{"compound": "Nb4 Ni1", "space_group": "Fmmm", "system": "(010)-oriented surface, 6.4 Å thick film", "method": "DFT (PBEsol)", "surface energy [J/m^2]": 2.42}
{"compound": "Cr2 Pd9 Sb1", "space_group": "P4/mmm", "system": "neutral antisite Sb on the Pd sublattice (Sb_Pd) (site 1 of 4), 24-atom simulation cell, with respect to the elemental phases", "method": "HSE06 hybrid DFT", "remark": "doubtful: it includes the strain energy of another functional's geometry", "ΔE_f [eV]": 1.92}
{"compound": "Ba1 Ca1 Co1 O6 W1", "space_group": "F-43m", "method": "WC", "magnetic moment per atom [μ_B/atom]": 0.30}
{"compound": "F2 H1 Na1", "space_group": "Pnnm", "system": "substitutional Hg on the Na site (Hg_Na), substituted fraction x = 1/8", "method": "DFT-LDA", "net spin magnetisation per cell [μ_B]": 0.969, "largest atomic spin magnetic moment [μ_B]": 0.434}
{"compound": "NaFeAlH6", "space_group": "P312", "system": "neutral F interstitial, 72-atom cell, from the pure elements", "method": "WC", "remark": "doubtful: it includes the strain energy of another functional's geometry", "ΔE_f [eV]": -3.35}
{"compound": "MnCo", "space_group": "Pm-3m", "method": "r2SCAN meta-GGA", "V/N [A^3/atom]": 11.5}
{"compound": "H2 Hf1 Se2", "space_group": "C2/m", "system": "(010)-oriented surface, 11.4 Å thick film", "method": "mBEEF", "E_vac − E_CBM [eV]": 4.86}
{"compound": "Ag1 La1 Mo2 O8", "space_group": "I-4", "method": "HSE06 hybrid DFT", "V/N [A^3/atom]": 14.1}
{"compound": "Al3 Ga2 In1 Sb6", "space_group": "Cm", "system": "substitutional Hg on the Ga site (Hg_Ga) (site 2 of 2), substituted fraction x = 1/6", "method": "r2SCAN meta-GGA", "remark": "doubtful", "substitution energy [eV]": 1.03}
{"compound": "Ga1 In5 S3 Se3", "space_group": "P3m1", "system": "substitutional Pb on the Ga site (Pb_Ga), substituted fraction x = 1/4", "method": "MACE-MPA-0 (machine-learned potential)", "remark": "doubtful: it includes the strain energy of another functional's geometry", "substitution energy [eV]": 1.02}
{"compound": "Rb2TeCl2Br4", "space_group": "I4/m", "system": "(101) surface, 18.3 Å film", "method": "r2SCAN meta-GGA", "remark": "doubtful: the cells may differ in a second way, such as a distortion that only some of them made, so their differences needn't come from the stated change", "surface energy [J/m^2]": 0.06}
{"compound": "Ge1 Ir1 Mn1 Ti1", "space_group": "F-43m", "system": "(110)-oriented surface, 6.3 Å thick film", "method": "HSE06 hybrid DFT", "calculated band-gap energy [eV]": 0.00}